Calculated properties

We ran r²SCAN on cubic ordered CsCl0.25Br0.75 [Pm-3m] and found that its calculated density is 3.518 g/cm3, its mean nearest-neighbour (NN) spacing is 3.624 Å, its unit-cell parameter a is 7.248 Å and its avg. NN distance at the Cs site (6 neighbors) is 3.624 Å.
When ScZrLiZn [P4mm] is calculated with r²SCAN, the calculated density is 4.474 g/cm3, the mean nearest-neighbour (NN) spacing is 2.889 Å, the unit-cell parameter a is 3.290 Å, the c-axis lattice parameter is 7.150 Å and the avg. NN distance at the Li site (14 neighbors) is 3.168 Å.